Formula	Symmetry	System	Method	Remark	Result	measured
FLa3Mo4O16	P-1	point defect O_{F}, optimal growth conditions for forming the defect	r2SCAN with HSE06 band edges	-	midgap formation energy 1.13 eV	-
AsSe2	C2	point defect v_{As}, 4c site (0.18, 0.91, 0.06), most favorable growth conditions for this defect	r2SCAN+rVV10 with HSE06 band edges	From another starting structure this defect rearranged the whole cell, so a lower form exists, its energies are upper limits, and its levels may be wrong	defect formation energy at the valence band maximum (q = +1) 0.49 eV; defect formation energy at the valence band maximum (q = 0) 1.53 eV; defect formation energy at the valence band maximum (q = -1) 1.86 eV	-
ordered Sr0.5Ca0.5O	I4_1/amd	excess electron self-trapped as a small polaron	r2SCAN	no self-trapped carrier was found	polaron binding energy 0.00 eV	-
CdNa2Sb2Yb (010) surface	Pmc2_1	terminated by Sb over Na	r2SCAN+rVV10	-	E_vac − EF 3.96 eV	-
monoclinic HfO2	P2_1/c	(Sn_{Hf}–C_{O}) defect complex	PBE0	-	(+4/+2) charge transition level above the VBM 2.85 eV; (+2/-2) charge transition level above the VBM 3.40 eV	-
CaLaMgZn	P4mm	(100) surface, ending in half a plane of MgZn over CaLa	r2SCAN	-	γ_surf 0.85 J m⁻²	-
GeS (001) surface	Pmma	terminated by S over Ge	r2SCAN+rVV10	-	E_cleav 10.0 meV/Å²; direction-averaged surface stress (tensile positive) 0.0 N/m	-
breyite (CaSiO3)	P-1	neutral Si vacancy, site 2i at 0.27 0.77 0.98, Si-rich	r2SCAN	-	energy of formation 11.08 eV	-
CuHoSi (10-12) surface	P6_3/mmc	terminated by CuSi over 2 Ho	r2SCAN	-	outward displacement of the outermost Si atoms relative to the slab centre -0.33 angstrom; outward displacement of the outermost Cu atoms relative to the slab centre -0.79 angstrom	-
TaO2	I41/a	neutral O vacancy, site 16f at 0.1 0.4 0.01, O-rich	r2SCAN	-	formation energy before relaxation 6.84 eV; change in total magnetization 0.0 μ_B	-
α-PbO2-type O2Sn (023) surface	Pbcn	terminated by Sn0.25O0.5 (out of O2Sn) over Sn0.75O1.5 (out of O2Sn) and O2Sn, from the bulk band edges	r2SCAN	-	ionization energy 7.60 eV	O2Sn (P42/mnm): ionisation energy 8.6 eV
BiCa2Na3O6 (103) surface	Fddd	terminated by O over Na3Ca2BiO4	r2SCAN	-	outward displacement of the outermost O atoms relative to the slab centre -0.12 angstrom	-